DFT results

crystal & system & theory & remark & thermodynamic threshold energy at 0 K [eV] \\
\hline
fragmentation of gaseous Nb(SH)3 into Nb(SH)2 and SH⁻ upon electron capture & - & r²SCAN-D4//ωB97X-D3(BJ) & not checked against measurements; the neutral has a lower form & 1.37 \\
reaction ZrCl2(OH)2(g) + e⁻ → ZrCl(OH)2⁺(g) + Cl(g) + 2e⁻ & - & PBE0-D3(BJ)//ωB97X-D3(BJ) & not checked against measurements & 11.86 \\
the gas-phase dissociative ionization e⁻ + InH2(tBu) → InH2 + tBu⁺ + 2 e⁻ & - & CCSD(T)//ωB97X-D3(BJ) & not checked against measurements & 9.10 \\
the gas-phase dissociative ionization e⁻ + SiH2(OSiMe3) → SiH2⁺ + OSiMe3 + 2 e⁻ & - & r²SCAN-D4//ωB97X-D3(BJ) & not checked against measurements & 13.51 \\
gas-phase dissociative ionization e⁻ + GaBr3(thf) → GaBr2(thf) + Br⁺ + 2 e⁻ & thf: tetrahydrofuran & PBE0-D3(BJ)//ωB97X-D3(BJ) & not checked against measurements & 15.53 \\
the gas-phase dissociative ionization e⁻ + Zr(NMe2)3 → Zr(NMe2)2⁺ + NMe2 + 2 e⁻ & - & PBE0-D3(BJ)//ωB97X-D3(BJ) & not checked against measurements & 9.20 \\
the gas-phase dissociative ionization e⁻ + HtBu-amd → (CH3)3CNHC(CH2)NC(CH3)3⁺ (rearranged) + H + 2 e⁻ & parent molecule: N,N'-di-tert-butylacetamidine & ωB97M-V//ωB97X-D3(BJ) & - & 9.83 \\
the gas-phase dissociative electron attachment e⁻ + Te(vinyl)Cl → Te(vinyl)⁻ + Cl & - & ωB97M-V//ωB97X-D3(BJ) & not checked against measurements & 0.69 \\
electron-attachment-induced fragmentation of vapor-phase SO2(OH) into SO(OH)⁻ and neutral O & - & r²SCAN-D4//ωB97X-D3(BJ) & not checked against measurements & 3.16 \\
the gas-phase dissociative electron attachment e⁻ + ZnMe(SiH3) → Zn(SiH3)⁻ + CH3 & - & PBE0-D3(BJ)//ωB97X-D3(BJ) & not checked against measurements & 1.66 \\
the gas-phase dissociative electron attachment e⁻ + SeH(NMe2) → Se(NMe2)⁻ + H & - & CCSD(T)//ωB97X-D3(BJ) & not checked against measurements & 1.28 \\
reaction Hf(SH)2(g) + e⁻ → Hf(SH)⁺(g) + SH⁻(g) + e⁻ & - & r²SCAN-D4//ωB97X-D3(BJ) & not checked against measurements & 8.50 \\
gas-phase ion-pair formation e⁻ + GeF4(OMe2) → GeF3(OMe2)⁺ + F⁻ + e⁻ & - & B2GP-PLYP-D3(BJ)//ωB97X-D3(BJ) & not checked against measurements & 8.80 \\
gas-phase dissociative electron attachment e⁻ + SnMe3F → SnMe2F + CH3⁻ & - & r²SCAN-D4//ωB97X-D3(BJ) & not checked against measurements & 2.80 \\
the gas-phase dissociative electron attachment e⁻ + AlH(CF3) → Al(CF3) + H⁻ & - & ωB97M-V//ωB97X-D3(BJ) & not checked against measurements & 0.95 \\
the gas-phase dissociative electron attachment e⁻ + SnH → Sn⁻ + H & - & PBE0-D3(BJ)//ωB97X-D3(BJ) & not checked against measurements & 1.22 \\
gas-phase dissociative ionization e⁻ + MoO2Cl(OEt) → MoOCl(OEt)⁺ + O + 2 e⁻ & - & CCSD(T)//ωB97X-D3(BJ) & not checked against measurements; some of this molecule's thresholds have a large triples correction & 14.43 \\
gas-phase ion-pair dissociation e⁻ + AlH(SH) → Al(SH)⁺ + H⁻ + e⁻ & - & PBE0-D3(BJ)//ωB97X-D3(BJ) & not checked against measurements & 9.68 \\
gas-phase dissociative electron attachment e⁻ + MoCp2Me2 → MoCpMe2 + Cp⁻ & - & ωB97M-V//ωB97X-D3(BJ) & not checked against measurements; a ground state's spin is unsure & 1.86 \\
the gas-phase ion-pair formation e⁻ + AlMe2(tBu) → AlMe2⁻ + tBu⁺ + e⁻ & - & CCSD(T)//ωB97X-D3(BJ) & not checked against measurements & 8.84 \\
gas-phase ion-pair dissociation e⁻ + SnHBr3 → SnHBr2⁺ + Br⁻ + e⁻ & - & CCSD(T)//ωB97X-D3(BJ) & not checked against measurements & 7.84 \\
electron-attachment-induced fragmentation of vapor-phase VS2 into VS⁻ and neutral S & - & CCSD(T)//ωB97X-D3(BJ) & not checked against measurements; some of this molecule's thresholds have a large triples correction; spin-contaminated; a ground state's spin is unsure & 3.06 \\
reaction NiClBr(g) + e⁻ → NiBr⁺(g) + Cl(g) + 2e⁻ & - & ωB97M-V//ωB97X-D3(BJ) & not checked against measurements; a ground state's spin is unsure & 12.66 \\
the gas-phase dissociative electron attachment e⁻ + GaCl(OH)2 → Ga(OH)2⁻ + Cl & - & B2GP-PLYP-D3(BJ)//ωB97X-D3(BJ) & not checked against measurements & 2.24 \\
gas-phase dissociative electron attachment e⁻ + MoCp(allyl)(CO)2 → MoCp(CO)2 + allyl⁻ & - & r²SCAN-D4//ωB97X-D3(BJ) & not checked against measurements & 2.86 \\
gas-phase dissociative ionization e⁻ + GePhCl3 → GePhCl2 + Cl⁺ + 2 e⁻ & - & ωB97M-V//ωB97X-D3(BJ) & not checked against measurements & 16.96 \\
gas-phase dissociative electron attachment e⁻ + SbPhCl2 → SbPhCl + Cl⁻ & - & r²SCAN-D4//ωB97X-D3(BJ) & not checked against measurements & -0.21 \\
the gas-phase dissociative ionization e⁻ + SiH2(thf) → SiH(thf) + H⁺ + 2 e⁻ & thf: tetrahydrofuran & PBE0-D3(BJ)//ωB97X-D3(BJ) & not checked against measurements & 16.78 \\
the gas-phase ion-pair formation e⁻ + WCl2(NH2) → WCl2⁺ + NH2⁻ + e⁻ & - & ωB97M-V//ωB97X-D3(BJ) & not checked against measurements & 11.65 \\
the gas-phase ion-pair formation e⁻ + ZnMe(SiCl3) → ZnMe⁺ + SiCl3⁻ + e⁻ & - & r²SCAN-D4//ωB97X-D3(BJ) & not checked against measurements & 7.65 \\
gas-phase ion-pair formation e⁻ + MeCHO → HCO⁺ + CH3⁻ + e⁻ & parent molecule: acetaldehyde & B2GP-PLYP-D3(BJ)//ωB97X-D3(BJ) & not checked against measurements & 11.71 \\
gas-phase dissociative ionization e⁻ + SbH2(SiMe3) → SbH2 + SiMe3⁺ + 2 e⁻ & - & PBE0-D3(BJ)//ωB97X-D3(BJ) & not checked against measurements & 8.82 \\